Computed values

DFT (PBEsol) gives a neutral Ge vacancy (site 2 of 2) in YGe2NbO8 (I-4) (24-atom cell, from the pure elements) a defect formation energy of 10.7 eV. DFT (PBEsol) predicts that a neutral H interstitial in Ge2Si3 (R-3m) (30-atom cell, Si-rich) has a defect formation energy of 1.3 eV. PET-OMat-S (machine-learned potential) predicts that a neutral Si vacancy (site 5 of 6) in Si11Sn (P-4m2, #115) (24-atom cell, Sn-rich) has a defect formation energy of 3.2 eV. PET-OMAD-S (machine-learned potential) predicts that a neutral Lu vacancy in fluorite-type H2Lu (Fm-3m, #225) (24-atom cell, H-rich) has a defect formation energy of 1.1 eV. DFT (r2SCAN) predicts that a neutral Ga vacancy in A15 GaNb3 (Pm-3n, #223) (32-atom cell, Nb-rich) has a defect formation energy of 3.1 eV. LAK gives a neutral Al vacancy (next to 9 Al, 3 Os and 2 Ru) in Al4OsRu (C2/m, #12) (36-atom cell, from the pure elements) (remark: doubtful: it includes the strain energy of another functional's geometry) a defect formation energy of 3.3 eV. DFT-LDA gives a neutral Ti-on-Sn antisite (next to 6 S) in TiSnS3Se (P3m1) (36-atom cell, from the pure elements) (remark: doubtful: it includes the strain energy of another functional's geometry) a defect formation energy of -2.3 eV. DFT (PBEsol) gives a neutral Cd vacancy (site 3 of 3) in Cd3Hg2S5 (R3m, #160) (30-atom cell, from the pure elements) a defect formation energy of 3.7 eV. DFT-LDA predicts that a neutral Cr vacancy in CrSi2 (P6422) (27-atom cell, Cr-rich) (remark: doubtful: it includes the strain energy of another functional's geometry) has a defect formation energy of 2.9 eV. PET-OMat-S+D3(BJ) (machine-learned potential) predicts that a neutral As vacancy (site 2 of 4) in AlAs4In4P (Cm, #8) (30-atom cell, from the pure elements) has a defect formation energy of 2.2 eV. DFT (r2SCAN) gives a neutral Te vacancy (site 3 of 3) in monoclinic NbTe2 (27-atom cell, Nb-rich) (remark: doubtful: it includes the strain energy of another functional's geometry) a defect formation energy of 1.9 eV. optB88-vdW gives a neutral Si vacancy in SiTeZr (P4/nmm, #129) (24-atom cell, from the pure elements) (remark: doubtful: it includes the strain energy of another functional's geometry) a defect formation energy of 2.1 eV. DFT (PBEsol) predicts that a neutral Mo-on-Zr antisite in C15 Mo2Zr (24-atom cell, Mo-rich) has a defect formation energy of 1.3 eV. PET-OMat-S (machine-learned potential) gives a neutral Al-on-In antisite in AlInN3Sc (P3m1, #156) (24-atom cell, from the pure elements) a defect formation energy of -2.5 eV. MACE-MPA-0 (machine-learned potential) predicts that a neutral Al vacancy in AlGaIn2O6 (R3, #146) (40-atom cell, from the pure elements) has a defect formation energy of 10.3 eV. r²SCAN+rVV10 gives a neutral Ge vacancy (site 1 of 5) in CGe7 (C2/m, #12) (32-atom cell, C-rich) (remark: doubtful: it includes the strain energy of another functional's geometry) a defect formation energy of 2.3 eV.